DFT results

## cubic Ag1 Cu2 Ti1 (space group Fm-3m, cubic)
OFR2 results
volume per atom: 13.8 Å^3/atom

## orthorhombic barium peroxide (space group Cmcm, orthorhombic), -1.2% strain applied along the [010] axis
DFT (LDA) results
calculated E_gap: 2.42 eV

## cubic ordered Hg0.25Mg0.75Se (space group P-43m, cubic)
PET-OMat-S (machine-learned potential) results
bulk modulus K: 43 GPa

## tetragonal nickel monosilicide (space group P4/nmm, tetragonal)
MS1 results
electronic density of states near the Fermi level (within about 0.2 eV): 0.269 states/eV per atom
average vF: 6.071 10⁵ m/s

## Al4N3Sb (space group P3m1), at 3 GPa
PET-OMAD-S (machine-learned potential) results
remark: without LO-TO splitting
top zone-centre optical mode: 761 1/cm

## Ni2Co3Pd (space group P-6m2), -1.5% biaxial strain in the (11-20) plane
r2SCAN+rVV10 results
electronic density of states near the Fermi level (within about 0.2 eV): 0.898 states/eV per atom
near-EF spin polarization: -69.08 %
largest on-site spin moment: 2.027 Bohr magnetons
strain-induced change in total energy: 5.148 meV/atom
half-trace of the in-plane stress tensor (compression negative): -4.888 GPa

## monoclinic B2 Ba1 Mg1 O5 (space group C2, monoclinic), +1% biaxial (100) strain at constant perpendicular cell length
HSE12s results
calculated E_gap: 6.36 eV

## Ag2CuTaTe4 (space group P-42m)
DFT-PBEsol results
bulk modulus K: 26 GPa

## monoclinic scandium(III) telluride (space group C2/c, monoclinic)
DFT-r2SCAN results
lowest zone-centre optic mode frequency (negative when imaginary): 46.12 1/cm

## tetrataenite (NiFe), +3% strain applied along the [100] axis
DFT-r2SCAN results
electronic density of states near the Fermi level (within about 0.2 eV): 0.674 states/eV per atom
average vF: 4.463 10⁵ m/s
near-EF spin polarization: -59.25 %
largest on-site spin moment: 2.989 Bohr magnetons
experimental value: unstrained Fe0.5Ni0.5 (alloy, Fm-3m): ordered moment = 2.6 μB (for Fe, neutron diffraction and magnetometry)

## rhombohedral zinc cyanamide (space group R-3m, rhombohedral)
PET-OMat-S (machine-learned potential) results
stiffness matrix element C44: 13.30 GPa
max. Γ phonon freq. (computed cell): 2055 1/cm
ν_VRH: 0.357

## tetragonal Al1 Au1 Ta2 (space group P4/mmm, tetragonal)
HSEsol results
stiffness matrix element C13: 144.0 GPa
stiffness matrix element C33: 289.9 GPa
stiffness matrix element C44: 129.4 GPa
ν_VRH: 0.313
speed of sound (longitudinal, polycrystalline): 4.582 km s⁻¹
polycrystalline transverse sound velocity: 2.391 km s⁻¹

## Ti3PtZn2 (space group P-3m1)
DFT-r2SCAN results
electronic density of states near the Fermi level (within about 0.2 eV): 1.057 states/eV per atom
Drude plasma energy ħω_p averaged over directions: 3.093 eV
ab-plane unscreened plasma frequency: 3.019 eV
Drude plasma energy ħω_p along the c axis: 3.235 eV
direction-averaged ρλ: 12.29 10⁻¹⁶ Ω m²
ρλ perpendicular to the c-axis: 13.00 10⁻¹⁶ Ω m²

## tetragonal ordered Cs0.5Rb0.5LiTe (space group P4mm, tetragonal)
DFT-HSE06 results
volume per atom: 34.1 Å^3/atom

## 2H-silicon carbide, shear strain of +3% between the [1-100] and [11-20] directions
DD-r2SCANH results
calculated E_gap: 3.40 eV
experimental value: unstrained SiC (2H, P63mc): band gap = 3.3 eV (indirect)

## L12 FePd3 (space group Pm-3m, cubic), external pressure of 2.5 GPa
MACE-MPA-0 (machine-learned potential) results
remark: without LO-TO splitting
top zone-centre optical mode: 214 1/cm

## trigonal ordered Mg0.5Cd0.5S0.5Te0.5 (space group P3m1, trigonal), under uniaxial strain of +1% in the [0001] direction, other dimensions fixed
optPBE-vdW results
remark: without LO-TO splitting
top zone-centre optical mode: 329 1/cm

## LaAsO4 (space group I41/a)
DFT-HSE06 results
E_f: -2.49 eV atom⁻¹
experimental value: LaAsO4 (P21/c): formation enthalpy = -1556.9 kJ/mol (298 K)

## tetragonal titanium monosilicide (space group P4/mmm, tetragonal), at the lattice parameters of TiAl
DFT-HSE06 results
remark: without LO-TO splitting
top zone-centre optical mode: 273 1/cm

## orthorhombic ordered Ba0.25Sr0.75O (space group Cmmm, orthorhombic)
TM results
volume per atom: 18.2 Å^3/atom

## TiRuAl2 (space group F-43m)
DFT-HSE06 results
average electron effective mass: 0.43 m_0

## rhombohedral Ir1 Nb2 Ti3 (space group R-3m, rhombohedral), at the lattice parameters of Zr2Ti3Ir
DFT-HSE06 results
electronic density of states near the Fermi level (within about 0.2 eV): 0.632 states/eV per atom

## trigonal Ba3 Hf1 O9 Pb1 Sn1 (space group P3m1, trigonal)
MACE-MPA-0+D3(BJ) (machine-learned potential) results
bulk modulus K: 138 GPa

## Ag3TiF7 (space group Cm)
r2SCAN+D3(BJ)+SOC results
remark: doubtful
mh* (harmonic average over directions): 6.475 m_0